Simulation summary

Q: What does HSE06 hybrid DFT give for C_O-Si_Zr in monoclinic ZrO2 in P21/c, monoclinic (charge +1, spin 1/2, on the O site with 4 Zr at a mean 2.21 Å, about C1 symmetry, nucleus: O with 1 C at 1.43 Å and 3 Zr at 2.14 to 2.41 Å, 1.43 Å from the atom with the most spin) (remark: this charge is never the stable one)?
A: The ¹⁷O isotropic hyperfine coupling constant is -14.1 MHz, the axial component of the ¹⁷O hyperfine tensor, (A∥ − A_iso)/2 is -19.7 MHz, the eQV_zz/h at the ¹⁷O nucleus is -7.14 MHz, the quadrupole asymmetry parameter is 0.36, the spin-up minus spin-down electron count in the atom's Voronoi cell is 0.111 electrons and the site-projected net spin of s character (PAW sphere) is 0.002 electrons.

Task: estimate the DD-PBE0 on HSE06 geometries result for the point defect Os_Hf in monoclinic HfO2 (charge -3, spin 1/2, about C1 symmetry, nucleus: O with 1 Os at 2.08 Å and 3 Hf at 2.10 to 2.22 Å, 2.08 Å from the atom with the most spin) (remark: this charge is never the stable one).
Answer: ¹⁷O isotropic hyperfine coupling constant 1.11 MHz, axial component of the ¹⁷O hyperfine tensor, (A∥ − A_iso)/2 -2.74 MHz, eQV_zz/h at the ¹⁷O nucleus -3.00 MHz and spin-up minus spin-down electron count in the atom's Voronoi cell 0.009 electrons